1. LaO2 (I4/mmm, tetragonal): MACE-MPA-0 (machine-learned potential) E_form -2.63 eV per atom
2. TiNbAl6 (P4/mmm): r2SCAN+rVV10 E_form -0.46 eV per atom
3. CaH4O2BrCl (Cm, monoclinic): AM05 E_form -1.52 eV per atom
4. Cd3N2 (P63/mmc): PBEsol+D3(BJ) E_form 0.51 eV per atom; vs experimental value: Cd3N2 (Ia-3): formation enthalpy = 39.8 kcal/mol (298 K)
5. TaWN (P4/nmm, tetragonal): HSE06 hybrid DFT E_form -0.79 eV per atom
6. CaPd2Pt2Ag (Imm2, orthorhombic): HSE06 hybrid DFT E_form -0.53 eV per atom
7. Al6WO12 (R-3, rhombohedral): SCAN+rVV10 E_form -3.09 eV per atom
8. RbNa2H2F (I4/mmm, tetragonal): DFT (PBEsol) E_form -0.96 eV per atom
9. ScAlWO6 (P-31c, trigonal): HSE06 hybrid DFT E_form -2.71 eV per atom
10. Ti6PdAg (Pm-3, cubic): r2SCAN meta-GGA E_form -0.16 eV per atom
11. LaScP2 (P4/mmm): DFT (PBEsol) E_form -1.37 eV per atom
12. Sn7Si3 (R3m): r2SCAN meta-GGA E_form 0.12 eV per atom
13. MoAu3 (Pmmn, orthorhombic): AM05 (remark: doubtful: it includes the strain energy of another functional's geometry) E_form 0.31 eV per atom
14. ordered Cd0.75Hg0.25S0.5Se0.5 (Pmm2, orthorhombic): r2SCAN meta-GGA E_form -0.65 eV per atom
15. Al5Sb3Se3 (Pmm2, orthorhombic): PET-MAD-S 1.6 (machine-learned potential) E_form -0.55 eV per atom
16. BaRh3B2 (P6/mmm, hexagonal): DFT (PBEsol) E_form -0.47 eV per atom
17. Pb3Ta2O8 (R-3m, rhombohedral): DFT-LDA (remark: doubtful: it includes the strain energy of another functional's geometry) E_form -2.20 eV per atom
18. Pb6S3SeTe2 (C2/m, monoclinic): DFT-LDA (remark: doubtful: it includes the strain energy of another functional's geometry) E_form -0.56 eV per atom
19. Ta3Mo5 (P4/mmm, tetragonal): DFT (PBEsol) E_form -0.18 eV per atom
20. MgSnO3 (R3c, rhombohedral): DFT (PBEsol) E_form -2.16 eV per atom
21. SrLa2Zn3 (P4/mmm, tetragonal): r2SCAN meta-GGA E_form -0.28 eV per atom
22. ZnAgIn2Al6 (Amm2): PET-MAD-S 1.6 (machine-learned potential) E_form 0.09 eV per atom
23. SnGe3Te8 (P-4): DFT (PBEsol) E_form 0.02 eV per atom
24. Cs2KCoH6 (Fm-3m, cubic): r2SCAN+rVV10 E_form -0.31 eV per atom
25. RhPt3Zn4 (P4/mmm, tetragonal): GAM E_form -0.58 eV per atom
26. NaGaSiO4 (I-4, tetragonal): RPA@r2SCAN E_form -2.53 eV per atom
27. Y3RhAl3Ge2 (P-62m, hexagonal): DFT-LDA (remark: doubtful: it includes the strain energy of another functional's geometry) E_form -0.95 eV per atom
28. LaRhGe (P-6m2, hexagonal): DFT-LDA (remark: doubtful: it includes the strain energy of another functional's geometry) E_form -0.81 eV per atom
29. BaHSCl (P63mc, hexagonal): MS0 E_form -1.71 eV per atom
30. Mg5Sc3 (I4/mmm): MS2 E_form -0.03 eV per atom
31. ordered In0.25Ga0.75As0.25Sb0.75 (Cm, monoclinic): DFT-LDA E_form 0.02 eV per atom
32. BaSrTiSe4 (P21/m, monoclinic): optB88-vdW E_form -1.77 eV per atom